| Compound | Space group | Theory | Calculated band gap [eV] |
|---|---|---|---|
| Cs3H2Br | P-3m1, no. 164 | HSE06 | 3.72 |